{"compound": "Ba2Ni2Ge2N", "space_group": "C2/m", "method": "DFT (r2SCAN)", "ρλ product along the least favorable axis [×10⁻¹⁶ Ω m²]": 70.4}
{"compound": "La2Y3Ga4 intermetallic", "space_group": "P2_1/c", "method": "DFT (r2SCAN)", "ρλ product along the least favorable axis [×10⁻¹⁶ Ω m²]": 65.5}
{"compound": "Y3AuGe3 (yttrium gold germanide)", "space_group": "C2/m", "method": "DFT (r2SCAN)", "ρλ product along the least favorable axis [×10⁻¹⁶ Ω m²]": 69.7}
{"compound": "CaSc2Pd4Zn intermetallic", "space_group": "R-3m", "method": "DFT (r2SCAN)", "ρλ product along the least favorable axis [×10⁻¹⁶ Ω m²]": 13.7}
{"compound": "Sr7Ge3N2", "space_group": "Cmmm", "method": "DFT (r2SCAN)", "ρλ product along the least favorable axis [×10⁻¹⁶ Ω m²]": 447}
{"compound": "PtAuZn2 intermetallic", "space_group": "Pmm2", "method": "DFT (r2SCAN)", "ρλ product along the least favorable axis [×10⁻¹⁶ Ω m²]": 17.3}
{"compound": "Ba4Pd3Ag intermetallic", "space_group": "Pmm2", "method": "DFT (r2SCAN)", "ρλ product along the least favorable axis [×10⁻¹⁶ Ω m²]": 35.3}
{"compound": "La8Co3Pt2 intermetallic", "space_group": "C2/m", "method": "DFT (r2SCAN)", "ρλ product along the least favorable axis [×10⁻¹⁶ Ω m²]": 48.5}
{"compound": "PdPtAg2 intermetallic", "space_group": "R3m", "method": "DFT (r2SCAN)", "ρλ product along the least favorable axis [×10⁻¹⁶ Ω m²]": 16.2}
{"compound": "La3CuAu2In3 intermetallic", "space_group": "P-62m", "method": "DFT (r2SCAN)", "ρλ product along the least favorable axis [×10⁻¹⁶ Ω m²]": 40.9}
{"compound": "La2Pd2In intermetallic", "space_group": "Cmmm", "method": "DFT (r2SCAN)", "ρλ product along the least favorable axis [×10⁻¹⁶ Ω m²]": 25.7}
{"compound": "Ti2MoSi6 (titanium molybdenum silicide)", "space_group": "C222", "method": "DFT (r2SCAN)", "ρλ product along the least favorable axis [×10⁻¹⁶ Ω m²]": 24.3}